We ran PET-OMat-S (machine-learned potential) on Rb3SbSe4 (I-42m) and found that its lowest optical-branch frequency at the BZ center (negative for an imaginary mode) is 16.95 cm^-1.

When Ge2ZrSiO6 (Pmm2, #25) (on the lattice of Ge2ZrTiO6) is calculated with DFT-PBEsol, the mean nearest-neighbour distance is 1.867 Å and the mean first-shell distance at the Si site is 1.612 Å.

When CuCd2GaS4 (I-42m) (-3.6% biaxial strain in the (100) plane, other dimensions held) is calculated with DFT-PBE (remark: without LO-TO splitting), the top zone-centre optical mode is 345 cm^-1.

When CdI2-type MgCl2 (+1% biaxial strain in the (0001) plane) is calculated with r2SCAN+D3(BJ) (remark: without LO-TO splitting), the top zone-centre optical mode is 343 cm^-1.

We ran SevenNet-0 (machine-learned potential) on SiC (Pmm2, #25) (+1.5% biaxial strain in the (100) plane) (remark: doubtful: it relaxed to a cell whose proportions differ from the given one's by over 8%) and found that its E_strained − E_unstrained is 4.349 meV atom⁻¹ and its average of the two in-plane principal stresses (tension taken as positive) is 4.296 GPa.

When Sr2AlNbO6 (P4/mmm, #123) is calculated with DFT-PBE, the mean atomic volume is 12.3 Å³ per atom.

We ran DFT-r2SCAN on ScInN2 (R-3m, #166) (at 4 GPa) and found that its mean atomic volume is 11.8 Å³ per atom.

When a two-dimensional structure of AlI3 (+2% biaxial strain in its plane) is calculated with DFT-PBE, the E_strained − E_unstrained is 4.276 meV atom⁻¹ and the average in-plane stress σ2D (+ tensile, − compressive) is 0.642 N/m.

When Cd5Se4Te (I-4m2, #119) is calculated with DFT-r2SCAN, the mass density is 5.546 g cm⁻³, the mean nearest-neighbour distance is 2.681 Å, the length of lattice vector a is 4.410 Å, the cell length c is 30.95 Å and the ⟨d⟩ from the Cd site to its 4 NNs is 2.695 Å.

When SnSiGe2 (Cm, #8) (-1% biaxial strain in the (001) plane) is calculated with DFT-r2SCAN, the calculated minimum direct energy gap is 0.285 eV.

We ran DFT-PBE on Si2GeO6 (C2, #5) and found that its mean atomic volume is 13.7 Å³ per atom.

We ran PBE+D3(BJ) on 1T-PtTe2 (at 4.5 GPa) and found that its ΔV/V is -5.192 %.